First-principles data

According to HSE06-D3(BJ)//r2SCAN+rVV10, the reaction Ni* + 2 Cl* + CH3OH(g) → NiCl(OCH3)(g) + HCl(g) at the added Ni atom (originally bonded to 4 Cl) on NiCl2(10-14) with one added NiCl2 unit (1.44 nm² cell) (remark: r2SCAN+rVV10 missed its lab check on which materials etch) has an overall energy of reaction per atom etched of 2.18 eV.
According to r2SCAN+rVV10, the reaction Mn* + 2 Cl* + 2 NH3(g) → Mn vacancy + Mn(NH2)2(g) + 2 HCl(g) at a top Mn atom (originally bonded to 5 Cl) on (101̄4) MnCl₂ (1.58 nm² cell) (remark: this method missed its lab check on which materials etch) has an overall energy of reaction per atom etched of 5.55 eV.
At the r2SCAN+rVV10 level, the reaction Al* + 3 F* + iPrOH(g) → Al vacancy + AlF2(OiPr)(g) + HF(g) at a top Al atom (originally bonded to 6 F) on α-AlF3(01-12) at its sixfold site (1.92 nm² cell) (remark: this method missed its lab check on which materials etch) shows an overall energy of reaction per atom etched of 6.23 eV.
According to HSE06-D3(BJ)//r2SCAN+rVV10, the reaction Ga* + 3 F* + SiH4(g) → Ga vacancy + GaHF2(g) + SiH3F(g) at a top Ga atom (originally bonded to 5 F) on GaF₃(011̄2), fivefold site (2.01 nm² cell) (remark: r2SCAN+rVV10 missed its lab check on which materials etch) has an overall energy of reaction per atom etched of 3.42 eV.
At the ωB97M-V//r2SCAN+rVV10 level, the etch reaction YF3(s) + 2 HBr(g) → YFBr2(g) + 2 HF(g) of YF₃ bulk phase (Pnma) (remark: only r2SCAN+rVV10 has a lab check's verdict) shows an overall energy of reaction per atom etched of 4.76 eV.
At the ωB97M-V//r2SCAN+rVV10 level, the reaction Y* + 3 HCl(g) + 2 PMe3(g) → Y vacancy holding 3 H + YCl3(PMe3)2(g) at a top Y atom (originally bonded to 5 O) on clean bixbyite Y₂O₃(111) (1.94 nm² cell) (remark: not checked against measurements) shows an overall energy of reaction per atom etched of -2.60 eV.
At the rev-vdW-DF2//r2SCAN+rVV10 level, the reaction Cu* + 2 Cl* + 2 H2O(g) → Cu vacancy + Cu(OH)2(g) + 2 HCl(g) at a top Cu atom (originally bonded to 4 Cl) on (001) CuCl₂ (1.67 nm² cell) (remark: r2SCAN+rVV10 missed its lab check on which materials etch; a lower magnetic state may exist; a structure isn't fully relaxed; its electronic state is in doubt) shows an overall energy of reaction per atom etched of 4.24 eV.
According to rev-vdW-DF2//r2SCAN+rVV10, the reaction Zr* + 4 F* + 2 PEt3(g) → Zr vacancy + ZrF4(PEt3)2(g) at a top Zr atom (originally bonded to 6 F; already out on the surface, 6.4 Å from its lattice site) on fluorinated monoclinic ZrO₂(1̄11) surface at a F coverage of 18.0 nm⁻² (in a rebuilt form of the surface, 1.33 nm² cell) (remark: not checked against measurements; the surface has many rebuilt forms, and lower ones may exist; the surface is metastable, as it has a lower form) has an overall energy of reaction per atom etched of 0.43 eV.
At the RPBE//r2SCAN+rVV10 level, the etch reaction SrF2(s) + 2 PMe3(g) → SrF2(PMe3)2(g) of SrF₂ bulk phase (Fm-3m) (remark: only r2SCAN+rVV10 has a lab check's verdict) shows an overall energy of reaction per atom etched of 2.32 eV.
According to rev-vdW-DF2//r2SCAN+rVV10, the etch reaction SnF4(s) + 3 Hdmae(g) → SnF(dmae)3(g) + 3 HF(g) (dmae = 2-dimethylaminoethoxide) of SnF₄ bulk phase (I4/mmm) (remark: only r2SCAN+rVV10 has a lab check's verdict) has an overall energy of reaction per atom etched of 0.81 eV.
According to ωB97M-V//r2SCAN+rVV10, the reaction Hf* + 4 F* + 2 CO(g) → Hf vacancy + HfF4(CO)2(g) at a top Hf atom (originally bonded to 6 F) on amorphous HfOF2 (1.39 nm² cell) (remark: not checked against measurements; one site of one small amorphous model) has an overall energy of reaction per atom etched of 2.50 eV.
According to RPBE//r2SCAN+rVV10, the reaction Zn* + 2 F* + 2 THF(g) → Zn vacancy + ZnF2(THF)2(g) at a top Zn atom (originally bonded to 5 F) on (110) ZnF₂ (1.65 nm² cell) (remark: not checked against measurements) has an overall energy of reaction per atom etched of 1.16 eV.